* O vacancy with 2 H added, near the interface between amorphous SiO₂ and the amorphous InGaZnO₄ beneath it (model 2), within non-crystalline SiO₂, 0.4 Å from interface no. 1: HSE06 (remark: one site in one model; includes a wider rearrangement of the stack; its depth differs with its charge; not checked against measurements) EB (positive = exothermic binding) from 2 atomic H, same charge 0 on both sides of the reaction 4.43 eV
* alpha-aluminum oxide in R3̄c, no. 167, Ni interstitial defect, charge +3, spin 1/2, about Ci symmetry, nucleus: O with 4 Al at 1.89 to 2.09 Å and 1 Ni at 1.98 Å, 1.98 Å from the atom with the most spin, mean of 2 alike: HSE06 ¹⁷O A-tensor eigenvalue of smallest magnitude -29.2 MHz, ¹⁷O HFC principal value Aii (second largest in magnitude) -29.4 MHz, largest-magnitude principal value of the ¹⁷O hyperfine tensor -89.6 MHz, core contribution to the ¹⁷O Fermi contact term 15.8 MHz